r2SCAN run on ordered Ta₀.₅Nb₀.₅Mo (Pmmm), under biaxial strain of -3% in the (010) plane finished: cell volume per atom = 16.2 A^3/atom
MACE-MPA-0 (machine-learned potential) run on CuSnBiSb (Pm) finished: lowest ω_opt(Γ) (< 0 if imaginary) = 27.71 cm⁻¹